| crystal | system | method | remark | equilibrium charge state at EF = E_VBM of Si [e] | charge state of lowest formation energy at the Si conduction band minimum [e] |
|---|---|---|---|---|---|
| an O vacancy with added H near the interface of HfO2/SiO2 on Si(001) (model 2) | 2.6 Å into the amorphous SiO2 from interface 1, the upper (001) face of Si against SiO2 | TASK | one site in one model; shallow levels aren't counted | 1 | -1 |
| vacant O site near the junction of Al2O3 with the (001) surface of Si | 5.3 Å from the lower Si(001) interface (interface 2) into the amorphous Al2O3, bonded to 3 Al atoms | HISS | one site in one model; shallow levels aren't counted; includes a wider rearrangement of the stack; a lower structure may be missing | 2 | 0.00 |
| oxygen vacancy with added hydrogen near the interface between SiO2 and (001) silicon | located in Si, interface 1 at a distance of 0.3 Å | r²SCAN | one site in one model; shallow levels aren't counted; its depth differs with its charge | 1 | 0.00 |
| Si monovacancy near the interface between Si2N2O and Si(001) | located in Si, interface 1 at a distance of 3.5 Å | TASK | one site in one model; shallow levels aren't counted; a nearby site is lower; a lower state of another sort isn't counted; a broken-symmetry spin state | 0.00 | -2 |
| H interstitial close to the Si(001)/HfO2 interface | 0.5 Å into the Si from interface 2, the lower (001) face of Si against HfO2, bonded to 1 O at charge +1, bonded to 2 Hf at charge -1 | HSE | one site in one model; shallow levels aren't counted; its depth differs with its charge | 1 | -1 |
| vacant N site near the junction of Si3N4 with the (111) surface of Si | interface 1, depth 1.2 Å into a-Si3N4, 3 silicon neighbors | HSE | one site in one model; shallow levels aren't counted; the defect moves or rebonds away from this site | 1 | -1 |